Calculated properties

crystal, symmetry, functional, density [g/cm³], energy above competing phases [meV/atom], cohesive energy [eV/atom], states at Fermi level [per eV per atom]
Fe11Co2Rh3, Pm-3m, DFT (r2SCAN), 8.82, 23, 4.98, 0.41
LaZnSiSb, P-3m1, r2SCAN+rVV10, 6.08, 125, 4.03, 0.23